First-principles data

monoclinic Ge2SbO6 in #15 by r2SCAN meta-GGA → N(E_F) 0.087 per eV per atom
monoclinic Ca5YbO6 in #12 by r2SCAN meta-GGA → N(E_F) 0.23 per eV per atom
tetragonal Y2Sc3 in #139 by r2SCAN meta-GGA → N(E_F) 0.89 per eV per atom
tetragonal CaNiBN in #129 by r2SCAN meta-GGA → N(E_F) 0.12 per eV per atom